DFT results

Task: estimate the r²SCAN+rVV10 shifted to the HSE06 gap result for C₁₁H₉Cl₂NO₂ (P1̄).
Answer: static refractive index n(0) 1.80, optical permittivity ε_opt 3.26, refractive index n (λ = 589 nm) 1.87, long-wavelength birefringence 0.507, Δn at 589 nm 0.611 and Abbe number Vd 16

Task: estimate the r²SCAN+rVV10 shifted to the HSE06 gap result for TlScSeS (R3m).
Answer: static refractive index n(0) 2.85, optical permittivity ε_opt 8.12, refractive index n (λ = 589 nm) 3.16, long-wavelength birefringence 0.159, Δn at 589 nm 0.208 and optical absorption edge at 1 μm⁻¹ (direct transitions only) 2.93 eV